compound	space group	case	method	remark	surface energy [J/m2]
(11-20)-oriented CdSe2Te2Zn3 surface	P3m1	8.4 Å thick film	SevenNet-0 (machine-learned potential)	-	0.13
Co3PtNi2 intermetallic	P3m1	(11-20) face, 5.1 Å thick film	r²SCAN	-	2.16
Ca2HgSn	Fm-3m	(110) surface, 13.3 Å film	SevenNet-l3i5+D3(BJ) (machine-learned potential)	-	0.65
Ca2Zn3In intermetallic	Cm	(010) face, 9.1 Å thick film	r²SCAN	-	0.97
(10-11)-oriented CHf2N4 surface	P-3m1	11.3 Å thick film	r2SCAN+D3(BJ)-ATM	-	1.17
(010)-oriented O4SrTe surface	P2/c	18.1 Å thick film	PBEsol+D3	doubtful: it includes the strain energy of another functional's geometry	0.69
(010)-oriented BrHNa2O surface	P21/m	3.7 Å thick film	r2SCAN+D4	doubtful: this method may have relaxed the cell to another structure than the given one	0.34
LaCrF6 (lanthanum chromium fluoride)	Fm-3m	(001) face, 12.6 Å thick film	PET-OMat-S (machine-learned potential)	-	0.51